| Formula | Symmetry | Theory | Width of the hyperbolic region [eV] | Average interband dielectric loss factor ε″ over the 800–2500 nm band |
|---|---|---|---|---|
| EuCd(OH)2Cl2 | P3m1 | r2SCAN | 0.00 | 1.2 |